Calculated properties

According to PBEsol on r²SCAN geometries, the recoil ejection of F from the surface of reconstructed OH-terminated amorphous InGaZnO4 surface with 0.9 HF/nm² added (kick along the outward normal to the F atom, which has 1 F-Ga bond to the surface and lies 0.22 Å below the highest atom, 1.16 nm² cell at 0 K) (remark: not checked against measurements; a learned potential made the glass) has a frozen-atom removal energy (to take neutral F far away with every atom frozen) of 5.82 eV.